* ScSi (scandium monosilicide) (space group Cmcm, orthorhombic), at stoichiometry: r²SCAN + transition-state theory with r²SCAN vibrations (remark: this method missed its lab check on diffusion in compounds; a lower path may exist) local Arrhenius slope at 300 °C, as an activation energy, of the net-transport (not tracer) diffusivity of Sc in the a direction 4.36 eV, log₁₀(D_a / cm² s⁻¹) for net Sc transport at 100 °C (non-tracer) -59.2, log₁₀(D_a / cm² s⁻¹) for net Sc transport at 300 °C (non-tracer) -38.6, log₁₀(D_a / cm² s⁻¹) for net Sc transport at 400 °C (non-tracer) -32.9, frequency factor D_0 for net Sc transport along a (not the tracer value) 0.5 cm²/s, activation volume for net-transport (non-tracer) diffusion of Sc along the a axis 1.23 atomic volumes